Relaxed structures from a DFT study of SiH3CH3 adsorbed on Co/Si-terminated CoSi(100) precovered with 3.2 Me-amd per nm²

They can include metastable forms and reference structures, such as a clean host or a free molecule. Learned potentials proposed many of the starting structures, and made any amorphous part.

A slab (C21Co64H51N10Si65), relaxed in rev-vdW-DF2 with the first 64 atoms held:
211
Lattice="12.4992 0 0 0 12.4992 0 0 0 30" pbc="T T F"
Co 0 2.219 6
Co 6.25 2.219 6
Co 3.125 5.344 6
Co 9.374 5.344 6
Co 0 8.469 6
Co 6.25 8.469 6
Co 3.125 11.594 6
Co 9.374 11.594 6
Si 0.983 0 6.055
Si 7.232 0 6.055
Si 4.107 3.125 6.055
Si 10.357 3.125 6.055
Si 0.983 6.25 6.055
Si 7.232 6.25 6.055
Si 4.107 9.374 6.055
Si 10.357 9.374 6.055
Si 4.687 0.58 6.874
Si 10.937 0.58 6.874
Co 2.468 1.562 6.929
Co 8.718 1.562 6.929
Si 1.562 3.704 6.874
Si 7.812 3.704 6.874
Co 5.593 4.687 6.929
Co 11.842 4.687 6.929
Si 4.687 6.829 6.874
Si 10.937 6.829 6.874
Co 2.468 7.812 6.929
Co 8.718 7.812 6.929
Si 1.562 9.954 6.874
Si 7.812 9.954 6.874
Co 5.593 10.937 6.929
Co 11.842 10.937 6.929
Co 4.687 2.468 8.21
Co 10.937 2.468 8.21
Co 1.562 5.593 8.21
Co 7.812 5.593 8.21
Co 4.687 8.718 8.21
Co 10.937 8.718 8.21
Co 1.562 11.842 8.21
Co 7.812 11.842 8.21
Si 0.58 1.562 8.264
Si 6.829 1.562 8.264
Si 3.704 4.687 8.264
Si 9.954 4.687 8.264
Si 0.58 7.812 8.264
Si 6.829 7.812 8.264
Si 3.704 10.937 8.264
Si 9.954 10.937 8.264
Co 5.344 0 9.139
Co 11.594 0 9.139
Si 3.125 0.983 9.084
Si 9.374 0.983 9.084
Co 2.219 3.125 9.139
Co 8.469 3.125 9.139
Si 0 4.107 9.084
Si 6.25 4.107 9.084
Co 5.344 6.25 9.139
Co 11.594 6.25 9.139
Si 3.125 7.232 9.084
Si 9.374 7.232 9.084
Co 2.219 9.374 9.139
Co 8.469 9.374 9.139
Si 0 10.357 9.084
Si 6.25 10.357 9.084
Co 0.017 2.231 10.42
Co 6.271 2.223 10.426
Co 3.138 5.358 10.429
Co 9.391 5.354 10.427
Co 0.012 8.456 10.418
Co 6.263 8.474 10.422
Co 3.146 11.59 10.419
Co 9.382 11.598 10.418
Si 4.117 3.128 10.491
Si 10.361 3.137 10.487
Si 0.98 6.247 10.509
Si 7.236 6.241 10.505
Si 10.351 9.343 10.49
Si 4.109 9.365 10.5
Si 0.989 12.49 10.467
Si 7.228 12.49 10.487
Si 4.718 0.566 11.323
Si 10.963 0.566 11.274
Co 2.484 1.533 11.274
Co 8.724 1.55 11.318
Si 1.57 3.693 11.294
Si 7.84 3.678 11.339
Co 5.623 4.643 11.333
Si 4.689 6.81 11.302
Si 10.949 6.784 11.349
Si 1.576 9.935 11.309
Si 7.822 9.934 11.32
Co 11.851 10.893 11.272
Co 11.856 4.658 11.36
Co 2.472 7.794 11.363
Co 8.73 7.786 11.359
Co 5.6 10.912 11.353
Co 4.759 2.501 12.601
Co 10.985 2.459 12.581
Co 1.605 5.569 12.612
Co 7.867 5.574 12.607
Co 4.716 8.695 12.602
Co 10.977 8.688 12.603
Co 7.818 11.843 12.596
Co 1.6 11.874 12.576
Si 6.828 1.517 12.818
Si 0.606 1.568 12.821
Si 0.6 7.752 12.821
Si 6.868 7.821 12.833
Si 3.717 10.889 12.783
Si 9.977 10.903 12.77
Si 9.969 4.636 12.859
Si 3.737 4.711 12.858
Si 9.489 0.837 13.381
Si 3.199 0.956 13.387
Co 2.27 3.064 13.352
Co 5.37 6.202 13.357
Si 0.052 10.306 13.401
Co 11.599 12.424 13.378
Co 8.52 2.922 13.545
Co 11.633 6.108 13.526
Co 2.202 9.321 13.495
Co 8.523 9.323 13.465
Co 5.308 12.393 13.532
Si 0.113 4.001 13.622
Si 6.423 4.059 13.619
Si 6.318 10.271 13.62
Si 3.196 7.187 13.656
Si 9.416 7.177 13.652
H 6.462 8.039 15.398
N 2.361 9.442 15.426
N 8.81 9.474 15.384
N 5.885 10.048 15.416
H 2.127 11.517 15.367
H 8.345 11.51 15.431
H 0.243 1.784 15.511
N 8.401 2.824 15.476
N 12.369 3.842 15.461
N 6.357 3.882 15.461
H 8.955 5.121 15.516
H 4.839 5.266 15.469
N 11.868 6.096 15.452
N 2.814 7.175 15.497
N 9.032 7.189 15.481
H 11.444 8.144 15.478
N 5.285 12.274 15.474
H 5.004 1.831 15.623
H 10.369 2.173 15.63
H 2.645 5.098 15.601
C 8.895 10.772 16.034
C 7.346 3.258 16.138
C 12.132 4.993 16.137
C 11.896 7.388 16.13
C 2.591 8.357 16.138
C 8.971 8.386 16.113
C 5.948 8.745 16.064
C 2.07 10.703 16.101
C 5.484 11.132 16.115
H 9.946 11.119 16.093
C 4.884 0.942 16.25
C 0.307 2.652 16.185
C 5.329 4.589 16.189
C 8.885 5.954 16.224
H 4.942 8.339 16.243
C 9.477 2.225 16.258
C 2.653 5.962 16.281
H 0.435 7.704 16.295
H 3.815 0.885 16.545
H 1.359 2.734 16.52
H 1.04 10.704 16.509
H 9.226 1.196 16.584
H 4.554 3.914 16.601
H 7.896 5.906 16.714
H 1.695 5.977 16.812
H 2.771 10.928 16.919
H 5.737 5.211 17.007
H 3.443 5.827 17.037
H 9.663 5.809 16.994
H 6.497 8.776 17.016
H 12.174 2.443 17.062
H 11.371 7.393 17.096
H 8.47 10.767 17.052
H 5.49 1.068 17.163
H 9.718 2.822 17.158
C 7.248 3.107 17.637
C 12.171 4.935 17.648
C 9.116 8.47 17.616
C 5.328 11.026 17.615
C 2.597 8.35 17.651
H 7.604 2.115 17.947
H 9.99 9.088 17.879
H 4.989 10.029 17.915
H 6.221 3.23 17.995
H 11.333 4.32 18.017
H 0.596 4.46 18.008
H 1.7 7.847 18.046
H 3.466 7.796 18.038
H 4.618 11.762 18.005
H 12.095 5.924 18.11
H 9.244 7.485 18.075
H 8.24 8.944 18.084
H 2.613 9.361 18.066
H 6.298 11.206 18.111
H 7.878 3.853 18.153
H 8.752 12.293 18.771
H 9.747 0.966 19.66
C 9.011 0.156 19.777
H 8.105 0.58 20.233
H 10.922 10.678 20.184
Si 9.706 11.259 20.827
H 8.695 10.17 20.986
H 10.079 11.75 22.186

A slab (C21Co64H51N10Si65), relaxed in rev-vdW-DF2 with the first 64 atoms held:
211
Lattice="12.4992 0 0 0 12.4992 0 0 0 30" pbc="T T F"
Co 0 2.219 6
Co 6.25 2.219 6
Co 3.125 5.344 6
Co 9.374 5.344 6
Co 0 8.469 6
Co 6.25 8.469 6
Co 3.125 11.594 6
Co 9.374 11.594 6
Si 0.983 0 6.055
Si 7.232 0 6.055
Si 4.107 3.125 6.055
Si 10.357 3.125 6.055
Si 0.983 6.25 6.055
Si 7.232 6.25 6.055
Si 4.107 9.374 6.055
Si 10.357 9.374 6.055
Si 4.687 0.58 6.874
Si 10.937 0.58 6.874
Co 2.468 1.562 6.929
Co 8.718 1.562 6.929
Si 1.562 3.704 6.874
Si 7.812 3.704 6.874
Co 5.593 4.687 6.929
Co 11.842 4.687 6.929
Si 4.687 6.829 6.874
Si 10.937 6.829 6.874
Co 2.468 7.812 6.929
Co 8.718 7.812 6.929
Si 1.562 9.954 6.874
Si 7.812 9.954 6.874
Co 5.593 10.937 6.929
Co 11.842 10.937 6.929
Co 4.687 2.468 8.21
Co 10.937 2.468 8.21
Co 1.562 5.593 8.21
Co 7.812 5.593 8.21
Co 4.687 8.718 8.21
Co 10.937 8.718 8.21
Co 1.562 11.842 8.21
Co 7.812 11.842 8.21
Si 0.58 1.562 8.264
Si 6.829 1.562 8.264
Si 3.704 4.687 8.264
Si 9.954 4.687 8.264
Si 0.58 7.812 8.264
Si 6.829 7.812 8.264
Si 3.704 10.937 8.264
Si 9.954 10.937 8.264
Co 5.344 0 9.139
Co 11.594 0 9.139
Si 3.125 0.983 9.084
Si 9.374 0.983 9.084
Co 2.219 3.125 9.139
Co 8.469 3.125 9.139
Si 0 4.107 9.084
Si 6.25 4.107 9.084
Co 5.344 6.25 9.139
Co 11.594 6.25 9.139
Si 3.125 7.232 9.084
Si 9.374 7.232 9.084
Co 2.219 9.374 9.139
Co 8.469 9.374 9.139
Si 0 10.357 9.084
Si 6.25 10.357 9.084
Co 0.017 2.229 10.428
Co 6.263 2.234 10.43
Co 3.137 5.331 10.417
Co 9.387 5.35 10.422
Co 0.007 8.473 10.418
Co 6.27 8.466 10.418
Co 3.142 11.606 10.42
Co 9.396 11.598 10.427
Si 0.987 0.013 10.487
Si 7.242 0.004 10.492
Si 4.105 3.122 10.509
Si 10.36 3.117 10.507
Si 0.976 6.219 10.489
Si 7.234 6.241 10.5
Si 4.114 9.366 10.467
Si 10.353 9.366 10.487
Si 4.695 0.569 11.295
Si 10.966 0.554 11.339
Co 8.748 1.518 11.334
Si 1.575 3.659 11.348
Si 7.814 3.686 11.303
Si 4.701 6.811 11.307
Si 10.945 6.809 11.32
Co 2.476 7.769 11.27
Si 1.588 9.94 11.274
Si 7.842 9.94 11.322
Co 5.609 10.908 11.274
Co 11.849 10.925 11.318
Co 2.482 1.534 11.36
Co 5.597 4.671 11.362
Co 11.854 4.662 11.358
Co 8.724 7.788 11.353
Co 4.73 2.445 12.613
Co 10.992 2.448 12.609
Co 1.601 5.562 12.601
Co 7.842 5.572 12.603
Co 4.723 8.749 12.576
Co 10.942 8.717 12.596
Co 1.61 11.833 12.581
Co 7.882 11.875 12.601
Si 3.724 4.626 12.82
Si 9.993 4.696 12.835
Si 0.602 7.78 12.767
Si 6.841 7.765 12.786
Si 3.731 10.943 12.822
Si 9.953 10.892 12.818
Si 0.595 1.511 12.861
Si 6.861 1.587 12.86
Co 8.495 3.078 13.358
Si 3.173 7.178 13.396
Co 2.225 9.299 13.377
Si 0.114 10.212 13.382
Si 6.321 10.329 13.387
Co 5.395 12.438 13.354
Co 2.259 2.984 13.525
Co 5.325 6.197 13.49
Co 11.65 6.199 13.465
Co 8.434 9.266 13.53
Co 11.645 12.296 13.549
Si 3.237 0.875 13.619
Si 9.547 0.931 13.617
Si 9.441 7.146 13.623
Si 0.042 4.053 13.653
Si 6.32 4.065 13.658
H 9.541 4.905 15.385
N 5.484 6.328 15.416
N 11.946 6.356 15.382
N 9.022 6.929 15.425
H 5.088 8.379 15.366
H 11.49 8.393 15.427
N 2.991 0.713 15.457
N 9.479 0.762 15.459
H 12.091 2.001 15.524
H 7.958 2.143 15.457
N 2.501 2.969 15.451
N 5.949 4.062 15.501
N 12.16 4.069 15.483
H 2.084 5.019 15.478
N 8.423 9.157 15.471
H 3.334 11.15 15.506
N 11.521 12.198 15.482
H 5.714 1.991 15.612
H 8.112 11.21 15.615
H 0.969 11.479 15.636
C 12.054 7.659 16.02
H 0.609 8.002 16.037
C 10.469 0.145 16.141
C 2.766 1.866 16.135
C 2.532 4.26 16.131
C 5.728 5.249 16.133
C 12.102 5.268 16.113
C 9.083 5.627 16.075
C 5.184 7.577 16.108
C 8.639 8.022 16.12
C 8.447 1.469 16.181
C 12.014 2.837 16.229
C 8.026 10.322 16.25
C 3.417 12.017 16.178
C 5.771 2.855 16.292
H 3.571 4.572 16.301
H 8.076 5.249 16.307
C 0.099 11.62 16.28
H 4.475 12.083 16.502
H 7.673 0.794 16.593
H 6.968 10.248 16.578
H 11.022 2.786 16.713
H 4.221 7.509 16.653
H 12.319 10.635 16.706
H 5.968 7.866 16.825
H 4.833 2.905 16.856
H 8.851 2.095 16.997
H 0.289 2.699 17.004
H 6.581 2.69 17.021
H 9.681 5.642 16.996
H 2.003 4.263 17.095
H 11.667 7.671 17.053
H 8.655 10.463 17.145
H 2.791 11.82 17.063
H 0.388 12.282 17.115
C 10.378 0.022 17.643
C 2.816 1.81 17.646
C 5.749 5.287 17.644
C 12.251 5.354 17.616
C 8.529 7.958 17.626
H 0.661 5.923 17.871
H 9.347 0.121 17.999
H 1.969 1.214 18.024
H 3.734 1.316 17.998
H 6.091 6.261 18.01
H 8.404 6.933 17.988
H 7.69 8.56 17.997
H 10.765 11.549 17.978
H 10.984 0.8 18.139
H 2.764 2.801 18.107
H 12.321 4.367 18.083
H 6.405 4.511 18.059
H 4.738 5.124 18.059
H 11.405 5.887 18.077
H 9.448 8.365 18.086
H 0.925 11.392 19.513
H 0.705 0.983 20.711
Si 0.453 12.01 20.789
H 11.477 11.797 20.896
H 2.429 11.401 22.18
H 1.155 10.167 22.299
C 1.343 11.249 22.256
H 1.002 11.692 23.202
